| Compound | Space group | Case | Theory | Remark | Result |
|---|---|---|---|---|---|
| CoSi | P213 | randomly placed P atoms on Si sites, 12.0 per 100 lattice sites, or 24% of the Si sites | PBEsol | - | typical P–P nearest-neighbor distance 2.78 Å; typical distance d(P–Si) to the closest Si atom 2.70 Å; typical distance d(P–Co) to the closest Co atom 2.26 Å; typical Si–Si nearest-neighbor distance 2.67 Å; typical distance d(Si–Co) to the closest Co atom 2.31 Å; typical Co–Co nearest-neighbor distance 2.65 Å |
| titanium disilicide (TiSi2) | Fddd | phosphorus atoms randomly occupying silicon lattice sites, defect-to-lattice-site ratio 6.2:100, corresponding to 9% of the silicon positions | PBEsol | - | typical P–P nearest-neighbor distance 3.19 Å; typical distance d(P–Ti) to the closest Ti atom 2.48 Å; typical distance d(P–Si) to the closest Si atom 2.50 Å; typical Ti–Ti nearest-neighbor distance 3.12 Å; typical distance d(Ti–Si) to the closest Si atom 2.53 Å; typical Si–Si nearest-neighbor distance 2.50 Å |
| MoSi2 | I4/mmm | randomly placed P atoms on Si sites, 12.2 per 100 lattice sites, or 18% of the Si sites | PBEsol | - | typical P–P nearest-neighbor distance 2.70 Å; typical distance d(P–Mo) to the closest Mo atom 2.55 Å; typical distance d(P–Si) to the closest Si atom 2.60 Å; typical Mo–Mo nearest-neighbor distance 3.15 Å; typical distance d(Mo–Si) to the closest Si atom 2.59 Å; typical Si–Si nearest-neighbor distance 2.58 Å |
| amorphous solid Ir65P35 | - | prepared by the melt-quenching technique | PBEsol | a learned potential made the glass | typical nearest-neighbour P–P separation 3.08 Å; typical interatomic distance from phosphorus to the closest iridium 2.26 Å; typical nearest-neighbour Ir–Ir separation 2.66 Å |
| elemental rhodium (Rh) | Fm-3m | phosphorus atoms randomly occupying rhodium lattice sites, c = 12.0/100 per lattice site | PBEsol | many defects may have changed form on relaxing | typical P–P nearest-neighbor distance 3.29 Å; typical distance d(P–Rh) to the closest Rh atom 2.33 Å; typical Rh–Rh nearest-neighbor distance 2.60 Å |
| molybdenum (Mo) | Im-3m | phosphorus atoms randomly occupying molybdenum lattice sites, c = 12.0/100 per lattice site | PBEsol | - | typical P–P nearest-neighbor distance 3.16 Å; typical distance d(P–Mo) to the closest Mo atom 2.53 Å; typical Mo–Mo nearest-neighbor distance 2.65 Å |
| wolfram (W) | Im-3m | phosphorus atoms randomly occupying tungsten lattice sites, c = 6.0/100 per lattice site | PBEsol | - | typical P–P nearest-neighbor distance 3.41 Å; typical distance d(P–W) to the closest W atom 2.60 Å; typical W–W nearest-neighbor distance 2.70 Å |
| nickel monosilicide (NiSi) | Pnma | phosphorus atoms randomly occupying silicon lattice sites, defect-to-lattice-site ratio 12.0:100, corresponding to 24% of the silicon positions | PBEsol | - | typical P–P nearest-neighbor distance 3.19 Å; typical distance d(P–Si) to the closest Si atom 2.64 Å; typical distance d(P–Ni) to the closest Ni atom 2.21 Å; typical Si–Si nearest-neighbor distance 2.64 Å; typical distance d(Si–Ni) to the closest Ni atom 2.27 Å; typical Ni–Ni nearest-neighbor distance 2.61 Å |